First-principles data

crystal & symmetry & system & method & remark & result \\
\hline
MoGa$_{4}$ & Immm, no. 71 & - & DFT-PBEsol & doubtful: it includes the strain energy of another functional's geometry & energy of formation 0.07 eV per atom \\
Ca$_{2}$CuFeO$_{4}$ & P4/mmm, no. 123 & (001)-plane biaxial strain: +3.6%, cell clamped out of plane & PBE+rVV10L & - & net moment 0.44 μB per atom \\
antifluorite dipotassium selenide & - & - & DFT-PBE & without LO-TO splitting & top optical phonon 115 cm⁻¹ \\
BaAl$_{2}$ZrO$_{6}$ & P2$_{1}$/m, no. 11 & at p = 6 GPa & HSE06@PBE & - & theoretical smallest direct gap 4.418 eV \\